Computed values

amorphous InGaZnO4 (cooled at 3 K/ps), O atom (bonded to 2 In and 1 Zn; 2.52 Å from the defect) at interstitial H (charge -1; as a hydroxyl; nearest metals Zn at 2.4 Å, Ga at 2.5 Å, In at 2.6 Å, In at 2.7 Å and Zn at 3.0 Å) / LAK on r²SCAN geometries (remark: such values missed their lab check; a learned potential made the glass; it may ionize in a larger cell; metals trap two of the electrons, and in HSE06 such forms are almost never as stable as charge +1; includes a lasting rearrangement of the glass) / oxygen-17 quadrupolar coupling C_Q 3.80 MHz